At the r²SCAN+D4 level, monoclinic Nb₂Te (P2₁/m) shows a density of 8.17 g/cm³, an energy above competing phases of 47 meV/atom and a states at Fermi level of 0.66 per eV per atom.
According to HSE, orthorhombic Zn₂HgTe₂Se (Cmc2₁) has a calculated band gap of 1.4 eV.
At the r²SCAN+rVV10 level, ZrCl4 (Pca21) shows a formation energy of -2.2 eV per atom. In the lab, ZrCl4 (P2/c) shows a formation enthalpy of -980.5 kJ/mol (single crystal, 298 K).
According to HSE, tetragonal K₂RbOCl (P4/mbm) has a calculated least direct gap of 2.26 eV.
According to r²SCAN+rVV10, monoclinic NbCoO₄ (C2/m) has a bulk modulus of 200 GPa.
At the r²SCAN+rVV10 level, beta-lithium antimonide shows a calculated band gap of 1.1 eV. Measurements on Li3Sb (Fm-3m) find a band gap of 1.25 eV (β).
According to r²SCAN, tetragonal barium zirconate(100) surface (I4/mcm) has a surface energy of 1.3 J/m².
According to HSE, triclinic magnesium pyroborate has a calculated band gap of 7.2 eV.
According to r²SCAN, CuRuO4 (Cmmm) has a shear modulus of 88 GPa and a Young's modulus of 230 GPa.
According to r²SCAN+rVV10, orthorhombic Sc₂Te(001) surface (Pnma) has a work function of 3.6 eV.
According to r²SCAN+rVV10, tetragonal SnTl₄I₆ (P4/mnc) has a formation energy of -0.7 eV per atom.
According to G0W0 with spin-orbit coupling, orthorhombic thallium calcium bromide (Cmcm) has a calculated band gap of 5.6 eV.
According to r²SCAN, orthorhombic AlCu₄Sc(201) surface (Cmmm) has a surface energy of 1.7 J/m².
According to r²SCAN+rVV10, InF (Pbcm) has a magnetic moment of 0.0 μB per atom.
At the OFR2 level, FePd2Au (P4/mmm) shows a formation energy of -0.1 eV per atom.
At the DD-r²SCANH with spin-orbit coupling level, monoclinic Ba₂LaC₃O₉F (P2₁/m) shows a calculated band gap of 8.6 eV.
According to r²SCAN, trigonal Al₂TbSi₂(0001) surface (P3̄m1) has a surface energy of 0.9 J/m².
At the r²SCAN level, YIrCd2 (Cmcm) shows a formation energy of -0.4 eV per atom.
At the r²SCAN+rVV10 level, orthorhombic CdHg₂TeS₂ (Cmc2₁) shows a formation energy of -0.3 eV per atom.
According to r²SCAN, hexagonal ZnNi₃Ti₂ (P6₃/mmc) has a largest atomic moment of 0.67 μB, a magnetisation of 0.30 T, a size of the spin polarisation at Fermi level of 33 % and a lead of parallel spins over the best other order of 20 meV per magnetic atom.
At the r²SCAN level, alpha-alumina (R3̄c) shows a change of the gap with temperature near 300 K at a fixed lattice, with r2SCAN's phonons of -0.571 meV/K.
According to r²SCAN+U, monoclinic NiAg₂GeO₄(111̄) surface (P2/m) has an ionization energy of 5.5 eV.
At the the study of doping limits (r²SCAN, against HSE06's band edges) level, Sr2Sn (Pnma) shows a p-type doping limit above the valence-band top of -0.53 eV.
At the BEEF-vdW, on RPBE's structures level, rhombohedral Ti₄C₃N(011̄8) surface (R3̄m) shows an adsorption energy of O by BEEF-vdW of -0.09 eV.
At the r²SCAN+rVV10 level, orthorhombic CaB₂C₆ (Cmmm) shows a magnetic moment of 0.0 μB per atom.
According to LDA against the same mixture relaxed again, Heusler InZrAu₂ (Fm3̄m) (compare: mixture) has an energy in LDA above the mixture of its competing phases of 19 meV per atom.
According to r²SCAN+rVV10, tetragonal Cu₂AgGeTe₄ (I4̄2m) has a volume of 27 Å³ per atom.
At the r²SCAN level, tetragonal Ni₄Nb(121) surface (I4/m) (remark: on (121), with the saddle 0.49 eV below the gas) shows a barrier to splitting gaseous H2O in r2SCAN of 0.00 eV.
At the DD-RSH-CAM with spin-orbit coupling level, 2H-TaLiS₂ (P6₃/mmc) shows a calculated band gap of 1.1 eV.
According to a learned potential, on slabs that it relaxed and DFT didn't, SrZnOSe (P63mc) has a mean surface energy of the equilibrium shape, from slabs that a learned potential relaxed and DFT didn't of 0.73 J/m², a share of the equilibrium shape on its main form of face, from slabs that a learned potential relaxed and DFT didn't of 63 %, a flatness of the equilibrium shape, from slabs that a learned potential relaxed and DFT didn't of 1, an elongation of the equilibrium shape, from slabs that a learned potential relaxed and DFT didn't of 1.64 and a sphericity of the equilibrium shape, from slabs that a learned potential relaxed and DFT didn't of 0.90.
According to r²SCAN, tetragonal Be₃ZnTe₄(102) surface (I4̄2m) has an ionization energy of 5.5 eV.
At the r²SCAN level, the (01-12) surface of Ba5La3Te8 (R-3m) (remark: on the BaLaTe2 side of (01−12), next to La) shows a barrier to splitting adsorbed H2 in r2SCAN of 0.90 eV, a barrier to splitting gaseous H2 in r2SCAN of 0.776 eV, an energy of H2's fragments side by side in r2SCAN of 0.20 eV and a transition-state energy for splitting H2 in r2SCAN of 0.78 eV.